DFT results

gas-phase dissociative electron attachment e⁻ + CuCl(C2Me2) → Cu(C2Me2)⁻ (as loosely held pieces) + Cl, C2Me2: 2-butyne / ωB97M-V//ωB97X-D3(BJ) (remark: not checked against measurements) / thermochemical threshold energy at 0 K: 4.23 eV
dissociative electron capture by gaseous Sb(SiH$_3$)$_3$ to form the Sb(SiH$_3$)$_2$⁻ anion and neutral SiH$_3$ / PBE0-D3(BJ)//ωB97X-D3(BJ) (remark: not checked against measurements) / thermochemical threshold energy at 0 K: 0.51 eV
gas-phase dissociative electron attachment e⁻ + AlMe(OAc) → AlMe + OAc⁻ / PBE0-D3(BJ)//ωB97X-D3(BJ) (remark: not checked against measurements) / thermochemical threshold energy at 0 K: 1.13 eV
gas-phase dissociative electron attachment e⁻ + nPrOH → C2H5⁻ + CH2OH, parent molecule: 1-propanol / B2GP-PLYP-D3(BJ)//ωB97X-D3(BJ) (remark: not checked against measurements) / thermochemical threshold energy at 0 K: 3.86 eV
the gas-phase dissociative ionization e⁻ + BH(OMe) → BH + OCH3⁺ (rearranged) + 2 e⁻ / PBE0-D3(BJ)//ωB97X-D3(BJ) (remark: not checked against measurements) / thermochemical threshold energy at 0 K: 12.63 eV
gas-phase reaction e + TeO$_2$Br → TeO$_2$ + Br⁺ + 2e / B2GP-PLYP-D3(BJ)//ωB97X-D3(BJ) (remark: not checked against measurements) / thermochemical threshold energy at 0 K: 12.18 eV
the gas-phase dissociative ionization e⁻ + GeI2 → GeI + I⁺ + 2 e⁻ / r²SCAN-D4//ωB97X-D3(BJ) (remark: not checked against measurements) / thermochemical threshold energy at 0 K: 13.11 eV
WI$_2$⁺ + I + 2e⁻ channel in electron ionization of gaseous WI$_3$ / B2GP-PLYP-D3(BJ)//ωB97X-D3(BJ) (remark: not checked against measurements) / thermochemical threshold energy at 0 K: 10.83 eV
AsH$_3$⁺ + AlH$_2$ + 2e⁻ fragmentation channel of gas-phase AlH$_2$(AsH$_3$) under electron impact / CCSD(T)//ωB97X-D3(BJ) (remark: not checked against measurements) / thermochemical threshold energy at 0 K: 10.12 eV
the gas-phase dissociative ionization e⁻ + MoPhCl5 → MoCl5 + Ph⁺ + 2 e⁻ / ωB97M-V//ωB97X-D3(BJ) (remark: not checked against measurements) / thermochemical threshold energy at 0 K: 8.70 eV
gas-phase dissociative electron attachment e⁻ + Sb(iPr)Cl2 → SbCl2 + iPr⁻ / ωB97M-V//ωB97X-D3(BJ) (remark: not checked against measurements) / thermochemical threshold energy at 0 K: 2.57 eV
gas-phase dissociative ionization e⁻ + Si2H5(NiPr2) → SiH3SiH2N(CH(CH3)2)CHCH3 + CH3⁺ + 2 e⁻, parent molecule: (diisopropylamino)disilane / B2GP-PLYP-D3(BJ)//ωB97X-D3(BJ) (remark: not checked against measurements) / thermochemical threshold energy at 0 K: 13.06 eV